Calculations on a Ga atom (bonded to 5 O; 3.95 Å from the defect) at an O vacancy (charge 0; the missing O was bonded to 1 Ga and 2 Zn; nearest metals Zn at 1.8 Å, Zn at 2.4 Å, Ga at 3.5 Å, Zn at 3.6 Å and Zn at 3.6 Å) in InGaZnO<sub>4</sub> (amorphous) with DFT-r2SCAN (remark: not checked against measurements; a learned potential made the glass; it may ionize in a larger cell; includes a lasting rearrangement of the glass; with the core hole its sign may differ) yield a Ga 1s binding energy shift in the initial-state approximation, relative to the Ga mean in the pristine film of 0.04 eV and an initial-state Ga 1s core-level binding energy shift relative to the same atom in the defect-free structure of -0.08 eV.

Calculations on an O vacancy near the interface of SiO2 on Si0.75Ge0.25(001) strained to Si (4.5 Å into the amorphous SiO2 from interface 2, at a site bonded to 2 Si) with DFT-r2SCAN (remark: one site in one model; one charge is only metastable; not converged with the cell's size; the same calculation in HSE06 missed its lab check) yield a thermodynamic charge transition level ε(+2/+1) referenced to the Si<sub>0.75</sub>Ge<sub>0.25</sub> valence band maximum of -0.44 eV and a thermodynamic charge transition level ε(+2/0) referenced to the Si<sub>0.75</sub>Ge<sub>0.25</sub> valence band maximum of -1.37 eV.

Calculations on La-doped layered hexagonal Al<sub>0.67</sub>Sc<sub>0.33</sub>N (16.7% of cation sites, layers held flat) (epitaxial constraint: wurtzite-phase (0001), biaxial strain +1%, single quasirandom configuration, Al<sub>24</sub>Sc<sub>16</sub>La<sub>8</sub>N<sub>48</sub>) with HSE06 on r2SCAN+rVV10 geometries (remark: not checked against measurements) yield an anion-aligned VBM shift from the wurtzite film of 0.56 eV and a conduction band offset (this phase's CBM minus the wurtzite film's, aligned on the anions) of -0.52 eV.

With PBE0-D3(BJ)//ωB97X-D3(BJ), we obtain for the gas-phase dissociation Hf(NEtMe) → Hf + NEtMe (remark: not checked against measurements; an atom's spin-orbit lowering may be too small) a D_0 of 3.84 eV.

Calculations on gaseous Ge(CH2tBu)Cl2 (name: dichloro(neopentyl)germanium) with ωB97M-V//ωB97X-D3(BJ) (remark: not checked against measurements) yield an adiabatic electron affinity of 2.89 eV.

Calculations on a recoiling Si atom in Si (Fd-3m) (bonded to 4 Si, 144-atom cell at 0 K, kicked about 3° off [311], 32° from pointing at a bonded neighbour, on a line that passes 1.2 Å from the Si atom 2.0 Å ahead) with r2SCAN molecular dynamics (remark: not checked against measurements; an atom ends near the limit at which its site counts as vacant; the damage lies in a narrow window, as a stronger kick left none; may be too low, as the damage wasn't relaxed) yield a TDE for Frenkel pair production (PKA or any other atom) of 23.7 eV.

Calculations on gaseous Al(OMe) (name: methoxoaluminium) with ωB97M-V without VV10//ωB97X-D3(BJ) yield a permanent dipole moment (PDM) of 0.83 D.

With PBEsol ΔSCF on r2SCAN geometries, we obtain for F replacing O (F<sub>O</sub>) in cubic Y<sub>2</sub>O<sub>3</sub> (charge -1, atom: Y with 5 O at 2.25 to 2.35 Å and 1 F at 2.32 Å, 2.2 Å from the defect) (remark: such values missed their lab check, which had only other elements) an Y 3d binding energy shift with respect to the corresponding site in the pristine bulk of -0.42 eV and an Y 3d core-level binding energy shift relative to the average over Y sites in the perfect crystal of -0.45 eV.

With PBEsol on r2SCAN+rVV10 geometries, we obtain for perovskite BaTiO3 with 2 Hf for Ti in 8 formula units (one quasi-random cell, stress-free, space group Cm, pseudocubic axes a ≤ b ≤ c) (remark: not checked against measurements) a site-averaged aa component of the Ti Born effective charge tensor of 6.04 e, an avg. Ti Born effective charge (BEC, bb component) of 6.04 e, an average Born effective charge of Ti along the c axis of 5.38 e, a site-averaged aa component of the O Born effective charge tensor of -2.98 e, an avg. O Born effective charge (BEC, bb component) of -2.98 e and an average Born effective charge of O along the c axis of -2.78 e.

With PBE0-D3(BJ)//ωB97X-D3(BJ), we obtain for the polar dissociation of an isolated FeF<sub>2</sub>(CO)<sub>4</sub> molecule to FeF(CO)<sub>4</sub>⁺ and F⁻ by electron impact (remark: not checked against measurements; a ground state's spin is unsure) a thermodynamic threshold (T = 0 K) of 7.76 eV.

Calculations on a Cl atom (bonded to Hf, and to Ni of the surface; one of 2 alike) of intact adsorbed HfCl4 on bare NiSi(010), in the setting Pnma, whose b is the shortest axis (coverage 0.89 per nm²) with r2SCAN ΔSCF on r2SCAN+rVV10 geometries (remark: its lab check passed, but had no case like this; the thin slab distorts; the surface is metastable, as it has a lower form) yield a Cl 2p3/2 BE (vs. E<sub>F</sub>, one-point calibration to experiment) of 198.96 eV.

Calculations on a free-standing (010) film of 5 cation layers cut from antipolar orthorhombic (Pbca) HfO2 (indexed on a 10.0 × 5.2 × 5.0 Å cell, bare) with r2SCAN+rVV10 (remark: not checked against measurements) yield a surface formation energy (mean of both faces) of 2.23 J/m^2, an E − E(bulk monoclinic P21/c) of 724.6 meV per cation, an E(parent bulk) − E(monoclinic P21/c bulk) of 24.0 meV per cation and an absolute electrostatic potential energy difference between the vacuum regions on either side of the slab of 0.00 eV.

With DFT-r2SCAN, we obtain for Rh<sub>6</sub>MgP<sub>4</sub> (P-6m2) (DFT-r2SCAN optimised crystal structure) an average carrier speed at the Fermi level of 3.33 ×10⁵ m/s.

Calculations on F-doped SnO<sub>2</sub> (P42/mnm, 1.56% of O sites substituted, 8.6×10²⁰ cm⁻³) (periodic dopants in the neutral charge state, lattice vectors of the r2SCAN-relaxed undoped host, spin-orbit effects omitted) with HSE06 on r2SCAN geometries (remark: not checked against measurements) yield an rms electron–impurity matrix element times supercell volume at momentum transfer 0.66 Å⁻¹, 1.28 eV from the band edge of 55 eV Å³.

With DFT-r2SCAN, we obtain for an O atom (bonded to 3 In and 1 Zn; to 3 In and 2 Zn without the defect; 2.68 Å from the defect) at an O vacancy holding two H (charge +2; as one H on metal and a hydroxyl; the missing O was bonded to 3 In and 1 Zn; nearest metals Zn at 2.1 Å, In at 2.1 Å, In at 2.2 Å, In at 2.7 Å and Zn at 2.8 Å) in a-InZnO (In:Zn = 1:3) (remark: such values missed their lab check; a learned potential made the glass) a C_Q (e²qQ/h) of ¹⁷O of 5.58 MHz and a quadrupole asymmetry parameter η of 0.59.

Calculations on interstitial Na (Na<sub>i</sub>) in Al<sub>7</sub>GaN<sub>8</sub> (Cm) (ordered alloy, under the most favorable growth conditions for the defect, Δμ_Na = -0.15 eV relative to the elemental phase) with r2SCAN with HSE06 band edges (remark: a lower state may be missing; not checked against measurements) yield an E<sub>form</sub> at the VBM (q = +1) of 1.90 eV and a midgap formation energy of 4.51 eV.